Computed values

* tetragonal NaH4WNS4 in No. 82: HSE06+D3 theoretical lowest direct bandgap 2.737 eV
* V3MoO6 in R3: LDA+U (remark: doubtful) total magnetic moment per atom 0.3 μB/atom
* tetragonal TiZnGa2 in No. 123: AM05 density of states N(E) averaged over approximately E_F ± 0.2 eV 0.280 states/eV per atom, average Fermi velocity 6.745 10⁵ m/s
* trigonal Ni2Ga2Pb in No. 164: DFT-r2SCAN E_form -0.1 eV per atom
* triclinic Sr2TlInBr2Cl4 in No. 1: MACE-MPA-0 (machine-learned potential) polycrystalline transverse sound velocity 1.309 km s⁻¹, Debye temperature from elastic constants 131.3 K
* BaSrCa2O2S2 in P3m1: DFT (LDA) mean atomic volume 23 Å³ per atom
* tetragonal AgZnVO4 in No. 82, +0.8% biaxial strain in the (100) plane: HISS theoretical bandgap energy 4.8 eV
* CdHgS2 in R3m: DFT-HSE06 theoretical lowest direct bandgap 1.044 eV